Calculated properties

Task: estimate the r2SCAN+U result for Mn3Mg2O8 [P6_3mc, No. 186].
Answer: bulk modulus 158 GPa

Task: estimate the Ziman's formula (on r2SCAN's electron-phonon coupling, with PBEsol's spin-orbit correction) result for Nb5W3 [P4/mmm].
Answer: rise of the phonon-limited resistivity with temperature at 300 K in r2SCAN, with any correction for spin-orbit coupling 0.366 % per K

Task: estimate the r2SCAN+rVV10 result for ordered Mg0.8Hg0.2S [R3m, No. 160].
Answer: net moment 0.00 μB per atom

Q: What does derived from first-order quasi-harmonic phonons in HSE06 (with r2SCAN's k-mesh correction) give for Ti3Al2O [P4132]?
A: The thermoelastic relaxation strength at 300 K by HSE06 is 12.48 parts per thousand.

Task: estimate the r2SCAN result for Rh6ScP4(20-21) [P-6, No. 174].
Answer: surface energy 1.51 J/m²

Q: What does r2SCAN+U+rVV10 give for 2H-CuYO2 [P6_3/mmc, No. 194]?
A: The density is 5.03 g/cm³ and the energy above competing phases is 25 meV/atom.

Task: estimate the phonons alone in r2SCAN, at 300 K result for ZnZr2 [I4/mmm, No. 139].
Answer: mean free path of electrons at 300 K in r2SCAN 2.5 nm

Task: estimate the r2SCAN result for Ni2SmAs2(101) [P4/nmm, No. 129] (treated as non-magnetic).
Answer: surface energy 1.10 J/m²

Task: estimate the r2SCAN+rVV10 result for CdLa2Si2 [P4/mbm, No. 127].
Answer: energy of formation -0.71 eV per atom

Q: What does r2SCAN+rVV10 give for the (10-1) surface of YNb2O6 [C2/m]?
A: The surface energy is 0.93 J/m².

Q: What does r2SCAN give for Ir6Ca5O18 [Im-3, No. 204]?
A: The net moment is 0.07 μB per atom.

Task: estimate the Ziman's formula (on r2SCAN's electron-phonon coupling, with PBEsol's spin-orbit correction) result for LaSnO [P4/nmm].
Answer: rise of the phonon-limited resistivity with temperature at 300 K in r2SCAN, with any correction for spin-orbit coupling 0.343 % per K